DFT (PBEsol) gives rutile TiO$_2$ with 2 Ti replaced by Sc and 1 oxygen vacancy in a supercell of 8 formula units (lowest-energy arrangement considered, (101) film with in-plane lattice parameters fixed to those of SnO$_2$, SG P1) (remark: not checked against measurements; the film keeps a shear from its dopants' order) an in-plane strain ε$_a$ imposed through the basal lattice constant (tensile > 0) of 2.64 % and an in-plane lattice-mismatch strain via c (negative if compressive) of 5.53 %.
DFT (LDA) gives rutile TiO2 with 2 Al for Ti and 1 O vacancy in 8 formula units (lowest arrangement found, (110) film clamped to the lattice of IrO2, space group Cm) (remark: not checked against measurements; the film keeps a shear from its dopants' order) an in-plane strain ε$_a$ imposed through the basal lattice constant (tensile > 0) of -1.42 % and an in-plane lattice-mismatch strain via c (negative if compressive) of 7.26 %.
DFT (LDA) gives rutile TiO$_2$ with 1 Ti replaced by Mg and 1 oxygen vacancy in a supercell of 8 formula units (lowest-energy arrangement considered, (101) film with in-plane lattice parameters fixed to those of RuO$_2$, SG P1) (remark: not checked against measurements; for one orientation of the dopants; the film keeps a shear from its dopants' order) an in-plane strain ε$_a$ imposed through the basal lattice constant (tensile > 0) of -2.95 % and an in-plane lattice-mismatch strain via c (negative if compressive) of 4.24 %.
r2SCAN+rVV10 predicts that rutile TiO$_2$ with 2 Ti replaced by Ga and 1 oxygen vacancy in a supercell of 8 formula units (lowest-energy arrangement considered, (110) film with in-plane lattice parameters fixed to those of IrO$_2$, SG P1) (remark: not checked against measurements; for one orientation of the dopants; the film keeps a shear from its dopants' order) has an in-plane strain ε$_a$ imposed through the basal lattice constant (tensile > 0) of -2.33 % and an in-plane lattice-mismatch strain via c (negative if compressive) of 6.29 %.
r2SCAN+rVV10 predicts that rutile TiO$_2$ with 2 Ti replaced by Y and 1 oxygen vacancy in a supercell of 8 formula units (most stable configuration found, (110)-oriented film coherently strained on RuO$_2$, Cm symmetry) (remark: not checked against measurements; the rutile cell may be better seen as another phase, as it has trigonal-prismatic sites; the rutile cell is partly reconstructed; for one orientation of the dopants; the film keeps a shear from its dopants' order) has an in-plane strain ε$_a$ imposed through the basal lattice constant (tensile > 0) of -5.73 % and an in-plane lattice-mismatch strain via c (negative if compressive) of -0.98 %.
r2SCAN+rVV10 gives rutile TiO$_2$ with 2 Ti replaced by La and 1 oxygen vacancy in a supercell of 8 formula units (lowest-energy arrangement considered, (101) film with in-plane lattice parameters fixed to those of SnO$_2$, SG P1) (remark: not checked against measurements; the rutile cell is probably only metastable; the rutile cell is partly reconstructed; for one orientation of the dopants; the film keeps a shear from its dopants' order) an in-plane strain ε$_a$ imposed through the basal lattice constant (tensile > 0) of -4.84 % and an in-plane lattice-mismatch strain via c (negative if compressive) of 3.64 %.